DFT results

Cr at the Σ7 (21-30)[0001] symmetric tilt grain boundary in hcp Ru, one solute atom per 0.61 nm² by PBEsol (remark: the same calculation in r2SCAN missed its lab check) -> E_seg at the most favorable segregation site, relative to a substitutional site in bulk Ru (negative if bound) 0.11 eV
a free-standing (111) film of 5 cation layers cut from cubic (Fm-3m) HfO2, with 4 H2O taken up on each face per 44 Å² cell by one-shot HSE06 on r²SCAN+rVV10 orbitals and geometries (remark: not checked against measurements; the film left that phase as it relaxed, and what it became depends on the search; some molecules are loosely bound and turn easily; sensitive to the arrangement of H; the k-mesh can miss a band edge) -> IE (higher-E_vac face) 6.21 eV, ionisation energy on the lower-vacuum-level side 6.14 eV
monoclinic ZrO2, silicon replacing zirconium (Si_Zr), total spin moment of 0 μB in the 0 charge state and 1 μB in the -1 charge state, with a metastable structure in the 0 charge state by DD-r²SCAN (remark: from an extrapolated curve; such values missed their lab check) -> E_rel (q = -1, from the q = 0 geometry) 2.00 eV, Huang–Rhys factor on the q = -1 potential energy surface, starting from the q = 0 structure 69
Sn at the Σ5 symmetric tilt GB in bcc Mo with boundary plane (210) and tilt axis [001], replacing Mo, 1.13 solute atoms per nm² by PBEsol + Landauer transport (remark: the same calculation in r2SCAN missed its lab check on pure metals' clean boundaries; may not be converged) -> additional specific resistance due to the solute 0.043 fΩ m², areal resistance 0.950 fΩ m², mean probability of electron backscattering at the interface 54.3 %, Landauer conductance per unit cross-sectional area 0.5719 ×10¹⁵ S/m²
In-Ga-Zn oxide (amorphous, 2:2:1 metal atomic ratio), O atom (bonded to 3 In; 2.17 Å from the defect) at interstitial H (charge +1; as a hydroxyl; nearest metals Zn at 2.3 Å, In at 2.5 Å, Zn at 2.6 Å, In at 2.6 Å and In at 2.8 Å) by r2SCAN (remark: such values missed their lab check; a learned potential made the glass) -> nuclear quadrupole coupling constant C_Q of ¹⁷O 5.14 MHz, EFG asymmetry parameter η 0.61
Ir in Fm-3m, vacancy-mediated migration of lanthanum, occupying the Ir lattice site, associated with a missing Ir atom by r2SCAN -> net Bader charge of the La atom in the transition state 1.33 e, La magnetic moment at the saddle point 0.0 μ_B, relaxation volume at the saddle point 10.2 Å³, shortest La-Ir interatomic distance at the saddle point 2.68 angstrom
amorphous In-Zn mixed oxide with a molar In-to-Zn ratio of 1:3, O atom (bonded to 1 In and 3 Zn; 3.63 Å from the defect) at an O vacancy (charge +2; the missing O was bonded to 1 In and 4 Zn; nearest metals Zn at 2.0 Å, Zn at 2.0 Å, In at 2.3 Å, Zn at 2.8 Å and Zn at 2.9 Å) by HSE06 on r²SCAN geometries (remark: such values missed their lab check; a learned potential made the glass) -> nuclear quadrupole coupling constant C_Q of ¹⁷O 3.07 MHz
amorphous phase of InGaZnO4 (270 K/ps quench), Ga atom (bonded to 4 O; 2.84 Å from the defect) at an O vacancy holding two H (charge 0; as two H on metals; the missing O was bonded to 2 In and 1 Ga; nearest metals Ga at 1.8 Å, In at 2.3 Å, Zn at 2.8 Å, In at 2.9 Å and Zn at 3.5 Å) by HSE06 on r²SCAN geometries (remark: such values missed their lab check; a learned potential made the glass; includes a lasting rearrangement of the glass) -> NQCC C_Q for Ga-71 17.7 MHz
the gas-phase dissociative ionization e⁻ + AlMe2(CH2Ph) → AlMe(CH2Ph)⁺ (rearranged) + CH3 + 2 e⁻ by B2GP-PLYP-D3(BJ)//ωB97X-D3(BJ) (remark: not checked against measurements) -> Eth (thermochemical, 0 K) 9.21 eV
single gas-phase pair of neutral Ca and Ge atoms, lowest state found, classical two-body scattering using the repulsive portion of V(R), COM collision energy by scalar-relativistic r²SCAN (remark: not checked against measurements) -> σm at 100 eV 3.78 Å², σm at 300 eV 2.21 Å², σm at 1000 eV 1.09 Å², σm at 3000 eV 0.544 Å²
the Cu adatom on Al/Cu-terminated C2/m CuAl(001), ideal cut, lowest-energy termination, cell with β = 125° by RPBE (remark: the same calculation in r2SCAN missed its lab check on pure metals' adatoms) -> migration energy barrier in the [0-10] direction 0.45 eV, effective diffusion barrier along [0-10], formation energy plus migration barrier, stoichiometric crystal at 300 °C 1.28 eV, diffusion barrier along [0-10] measured from the lowest-energy metastable state on the pathway 0.45 eV, barrier height for migration crosswise to [0-10] 0.84 eV, ΔEf + ΔEm for diffusive transport perpendicular to [0-10], stoichiometric crystal at 300 °C 1.67 eV, hopping barrier across [0-10] measured from the deepest metastable state on the hop path 0.84 eV
decomposition of surface-bound AlH3I to surface-bound AlH3 and iodine adatom on Cu(111) by harmonic transition-state theory on r²SCAN+rVV10//rev-vdW-DF2 (remark: the same calculation in rev-vdW-DF2 missed its lab check on barriers; a bond is so stretched that an adsorbate may be little more than its pieces) -> log10 of the forward rate constant in s⁻¹ at 200 °C 11.0, log10 of the forward rate constant in s⁻¹ at 300 °C 11.3, log10 of the forward rate constant in s⁻¹ at 400 °C 11.5
C54 TiSi2 in Fddd, S on Ti's site by PBEsol (remark: not checked against measurements) -> relaxation volume ΔV_rel 7.3 Å³, slope of the defect formation energy versus biaxial strain in the (001) plane (tensile positive) -101 meV/%, ∂E_form/∂ε for [100] uniaxial loading with free lateral relaxation, tensile strain positive -33 meV/%
β-Ga2O3 (C2/m) with Sn on 8.33% of the Ga sites (3.2×10²¹ cm⁻³), periodic array of neutral dopants, site beside 6 O, at the undoped r2SCAN lattice, site symmetry m, no spin-orbit coupling by r2SCAN (remark: the same calculation in HSE06 missed its lab check) -> calculated band gap change of the undoped host at the same electron concentration in a jellium background -0.043 eV, increase in the absorption threshold energy on adding the same number of electrons to the undoped host in jellium 1.880 eV, m*e,opt of the undoped host at matched carrier density with jellium compensation 0.591 m_0, bare plasma energy of the jellium-doped host at the same electron density 2.72 eV
an isolated pair of neutral Na and K atoms, lowest electronic state found, head-on collision, by centre-of-mass energy by scalar-relativistic ωB97M-V (remark: not checked against measurements) -> turning-point distance for a collision energy of 1000 eV 0.4013 angstrom, turning-point distance for a collision energy of 3000 eV 0.2428 angstrom
gaseous GaCl3(SMe2), name: trichloro(dimethyl sulfide)gallium by binary-encounter-Bethe (BEB) theory on Hartree-Fock orbitals with an ωB97M-V threshold (remark: not checked against measurements) -> total electron ionization (EI) cross-section maximum 20.2 Å², incident electron energy at maximum ionization cross section 73 eV
single gas-phase pair of neutral H and Al atoms, lowest electronic state found, head-on collision, vs. center-of-mass energy by scalar-relativistic LDA (remark: not checked against measurements) -> turning-point distance for a collision energy of 1000 eV 0.1048 angstrom
amorphous SiO2 with 4.1 OH per nm², band of the torsion of OH bonded to Si (the lower in wavenumber of 2 such; one mode per cell) at the reacting site after the step O-H* + HfCl4 → O-HfCl3* + HCl, 1.5 nm² cell by rev-vdW-DF2 (remark: such values missed their lab check in r2SCAN+rVV10; one small patch, and a learned potential made the glass; the product may have lower forms; less sure, as it couples to atoms that were held) -> harmonic wavenumber 420 cm^-1
bare RuAl(110) surface, surface Ru atom (bonded to 6 Al and 4 Ru, and to C and Si of the adsorbate; 0.2 Å above the adsorbate-free surface's top heavy atom) beside reacted SiMe3Cl (split into C2H6Si (on Ru), CH3 (on Ru) and Cl (on Al and Ru)), adsorbate coverage of 1.00 per nm² by PBEsol ΔSCF on r²SCAN+rVV10 geometries (remark: its lab check passed, but had no case like this; its calibration, in a metal, may not carry over; other products may be lower) -> Ru 3d5/2 binding energy (referenced to the Fermi level, calibrated to one measured line) 279.09 eV
aqueous [Fe(C2H2N3)(H2O)5]⁺ ion, octahedral, quintet, ligand bound by 1 ring N; ligand, in any protonation state: 1,2,4-triazole by ωB97M-V/SMD//B3LYP-D4 with no outer waters -> highest occupied orbital eigenvalue εH -8.671 eV, energy of the lowest unoccupied molecular orbital (which may be diffuse) 0.472 eV, ΔG_solv (implicit solvent) -378.6 kJ/mol, dipole moment about the center of mass 16.51 D
a-Al3O3N, one Ar atom, diffusion bottleneck of a single cell, ring with 6 Al, 2 N and 4 O, center 0.66 Å from the nearest atom of the guest-free host, shortest contact d(Ar–Al) = 2.27 Å by rev-vdW-DF2 on r²SCAN+rVV10 geometries (remark: not checked against measurements; a learned potential made the glass; bonds of the glass change) -> ETS − E_gas for permeation (TS: highest point of the easiest path through the glass, gas: free-gas reference state) 5.69 eV, energy barrier for diffusion along the easiest path through the glass (highest point minus lowest-energy site) 3.32 eV
a single Mo adatom on Si(100)-(2×1), with one Cl on each dimer atom, including any reaction with the surface by PBEsol (remark: the same calculation in r2SCAN+rVV10 missed its lab check; an atom lies within the surface; it reacts with the surface, and a lower structure may well be missing) -> adsorption energy relative to the isolated gas-phase atom (positive = exothermic) 4.55 eV
Cu2O(100) with bridging OH at an areal density of 5.6/nm², standing in for copper's native oxide, reaction Hf(MeCp)2Me(OMe) → Hf(MeCp)2(OMe)* + Me* (Hf(MeCp)2Me(OMe) = methoxo(methyl)bis(methylcyclopentadienyl)hafnium), 1.43 nm² of surface per supercell by r²SCAN+rVV10 (remark: not checked against measurements) -> adsorbed-product state energy with respect to the isolated reactants -1.49 eV
oxidation of the Si–H bond in the SiGe cluster model SiH2(GeH3)–H by HO2⁻ in water, stepwise oxidative pathway, 1 M etchant, 3 added explicit waters by ωB97M-V/SMD//B3LYP-D4 (remark: this method missed its lab check; probably too high, as this functional overestimates saddles with a long O-O bond) -> Gibbs free energy barrier at 25 °C (largest rise from the reactants or any preceding minimum) 85.1 kJ/mol, common logarithm of the transition-state theory (TST) rate per bond per second in 1 molar etchant at 25 °C -2.1, dilute-limit log k at 25 °C (k = second-order Eyring rate constant per bond in M⁻¹ s⁻¹) -2.1